crystal	space group	system	functional	remark	result
ordered Hf₀.₅Zr₀.₅O₂	Pc	point defect Y_{Zr}, total magnetic moment 1 μB for q = 0 and 0 μB for q = -1	HISS	the same atoms are lower as another defect; the carrier changes its orbital on the way; the host also self-traps holes; such barriers missed their lab check, and real ones can be far lower	Marcus activation energy for hole capture by the defect in charge state -1 0.01 eV
wurtzite GaN	P63mc	In on Ga's site next to a vacancy of Ga, net spin 2 μB at charge -1 and 1 μB at charge -2, in a metastable form at charge -2	HSE06	the carrier changes its orbital on the way; such barriers missed their lab check, and real ones can be far lower	Marcus barrier for electron capture in charge state -1 0.29 eV; Marcus activation energy for hole capture by the defect in charge state -2 0.79 eV
beta-Ga₂O₃	C2/m	V_{Ga}-Mg_{Ga} associate, at Ga sites with 4 O neighbors (average 1.84 Å) and 4 O neighbors (average 1.84 Å), spin moment 2 μB in the +2 charge state and 1 μB in the +1 charge state	HISS	the same atoms are lower as another defect; such barriers missed their lab check, and real ones can be far lower	Marcus barrier for electron capture in charge state +2 1.17 eV
4H-SiC	-	Nᵢ-N_{C} associate, C site with quasi-cubic stacking, spin magnetic moments of 1 μB in the +1 charge state and 0 μB in the 0 charge state, with the 0 state in a metastable atomic configuration	r2SCAN	it has rearranged away from the named sites; the carrier changes its orbital on the way; such barriers missed their lab check, and real ones can be far lower	Marcus activation energy for hole capture by the defect in charge state 0 0.01 eV
Si	-	Zn_{Si}-As_{Si} associate, total magnetic moment 1 μB for q = 0 and 0 μB for q = -1	HSE06	the carrier changes its orbital on the way; such barriers missed their lab check, and real ones can be far lower	Marcus barrier for electron capture in charge state 0 0.94 eV; Marcus activation energy for hole capture by the defect in charge state -1 0.07 eV
monoclinic HfO2	P21/c	vacancy of O next to interstitial H, on the O site with 3 Hf neighbours at a mean 2.08 Å, net spin 0 μB at charge +3 and 1 μB at charge +2	r2SCAN	one charge is never the lowest (negative U); the pair isn't bound at some charges; such barriers missed their lab check, and real ones can be far lower	Marcus barrier for electron capture in charge state +3 0.09 eV